Calculated properties

| Crystal | Symmetry | Theory | Result |
|---|---|---|---|
| Sr3Al2WO9 | P-3m1 | r2SCAN | avg. Bader vol. (Sr) 14.9 Å³; avg. Bader vol. (Al) 3.2 Å³; avg. Bader vol. (W) 8.3 Å³; avg. Bader vol. (O) 12.3 Å³ |
| ZrSi2O6 | C2/c | r2SCAN | avg. Bader vol. (Zr) 10.4 Å³; avg. Bader vol. (Si) 2.7 Å³; avg. Bader vol. (O) 16.3 Å³ |
| K3Ce2EuO6 | C2/m | r²SCAN+U | avg. Bader vol. (K) 19.5 Å³; avg. Bader vol. (Ce) 17.8 Å³; avg. Bader vol. (Eu) 17.2 Å³; avg. Bader vol. (O) 16.6 Å³ |
| C14 TbMg2 | - | r2SCAN | avg. Bader vol. (Tb) 26.9 Å³; avg. Bader vol. (Mg) 23.8 Å³ |
| Sr3Mg2In9 | Immm | r2SCAN | avg. Bader vol. (Sr) 21.3 Å³; avg. Bader vol. (Mg) 9.4 Å³; avg. Bader vol. (In) 33.7 Å³ |
| Y3ZnC3 | Pmma | r²SCAN+rVV10 | avg. Bader vol. (Y) 16.0 Å³; avg. Bader vol. (Zn) 27.6 Å³; avg. Bader vol. (C) 16.1 Å³ |
| KVO2(SO4) | P212121 | r2SCAN | avg. Bader vol. (K) 20.1 Å³; avg. Bader vol. (V) 6.8 Å³; avg. Bader vol. (S) 3.6 Å³; avg. Bader vol. (O) 15.8 Å³ |
| huntite-type NdFe3(BO3)4 | - | r²SCAN+U | avg. Bader vol. (Nd) 16.4 Å³; avg. Bader vol. (Fe) 7.6 Å³; avg. Bader vol. (B) 1.5 Å³; avg. Bader vol. (O) 13.2 Å³ |
| CsEuI2Cl | P4/mbm | r²SCAN+rVV10 | avg. Bader vol. (Cs) 45.9 Å³; avg. Bader vol. (Eu) 20.7 Å³; avg. Bader vol. (I) 57.6 Å³; avg. Bader vol. (Cl) 39.8 Å³ |
| EuPdGa3 | Cmcm | r2SCAN | avg. Bader vol. (Eu) 19.8 Å³; avg. Bader vol. (Pd) 22.1 Å³; avg. Bader vol. (Ga) 18.4 Å³ |
| V6MoFe | Cmmm | r2SCAN | avg. Bader vol. (V) 11.9 Å³; avg. Bader vol. (Mo) 18.2 Å³; avg. Bader vol. (Fe) 15.6 Å³ |
| Pr(SO4)(OH) | P21/c | r2SCAN | avg. Bader vol. (Pr) 16.6 Å³; avg. Bader vol. (H) 2.4 Å³; avg. Bader vol. (S) 3.4 Å³; avg. Bader vol. (O) 14.3 Å³ |
| Sr2Cu4AlSi | P-3m1 | r2SCAN | avg. Bader vol. (Sr) 21.1 Å³; avg. Bader vol. (Cu) 20.6 Å³; avg. Bader vol. (Al) 13.6 Å³; avg. Bader vol. (Si) 24.3 Å³ |
| AgCrSnS4 | Imma | r2SCAN | avg. Bader vol. (Ag) 21.7 Å³; avg. Bader vol. (Cr) 10.0 Å³; avg. Bader vol. (Sn) 14.9 Å³; avg. Bader vol. (S) 24.3 Å³ |
| Sr3Zn2Ga | P4/mmm | r2SCAN | avg. Bader vol. (Sr) 21.7 Å³; avg. Bader vol. (Zn) 36.3 Å³; avg. Bader vol. (Ga) 38.0 Å³ |
| La7SbS5 | Cmcm | r²SCAN+rVV10 | avg. Bader vol. (La) 24.9 Å³; avg. Bader vol. (Sb) 43.5 Å³; avg. Bader vol. (S) 27.9 Å³ |